Simulation summary

A nearest-neighbor V_Hf–V_O pair in baddeleyite-type HfO2 (charge -3, spin 1/2, on the O site with 3 Hf at a mean 2.08 Å, about C1 symmetry, nucleus: Hf with 6 O at 2.03 to 2.23 Å, with the most spin) was studied in DD-PBE0 on HSE06 geometries (remark: hardly checked against measurements for such a metal; the orbital term is left out, and may be large; the isotropic part lacks core polarization), where its A_iso(¹⁷⁷Hf) equals 259 MHz and its ¹⁷⁷Hf dipolar HFC A_dip (A∥ = A_iso + 2A_dip) equals 15.2 MHz.